When vacancy-assisted K migration in Al3 Sc1 in Pm-3m, #221 (Al-site substitutional–vacancy pair, vacancy also on the Al site) is calculated with r2SCAN, the Bader charge of K (in the lowest state) is 0.52 e, the magnetic moment of K (in the lowest state) is 0 μB, the relaxation volume (in the lowest state) is 16.6 Å³, the shortest K-Sc distance (in the lowest state) is 2.74 Å and the shortest K-Al distance (in the lowest state) is 2.82 Å.
When K on Ta's site in amorphous Cu50Ta50 (mean over sites) is calculated with r2SCAN (remark: a learned potential made the glass), the Bader charge of K is 0.51 e, the Bader volume of K is 13.8 Å³, the magnetic moment of K is 0 μB and the distance from K to its nearest atom is 2.62 Å.